Computed values

[DFT-PBEsol] Pb₄SnS₄Se (R3̄m): min. optical phonon freq. at Γ (imag. as negative) = 30.47 cm⁻¹
[DFT-r2SCAN] magnesium cadmium oxide Mg₂Cd₃O₅ (I4/mmm): min. optical phonon freq. at Γ (imag. as negative) = 72.10 cm⁻¹
[DFT-PBEsol] intermetallic ScZrRhCu (F4̄3m), +0.75% biaxial strain in the (001) plane: min. optical phonon freq. at Γ (imag. as negative) = 84.84 cm⁻¹
[DFT-PBEsol] K5AuO2Te (P4/mmm): min. optical phonon freq. at Γ (imag. as negative) = 59.10 cm⁻¹, mean electronic dielectric constant ε_∞ = 3.400, long-wavelength index of refraction (isotropic average) = 1.844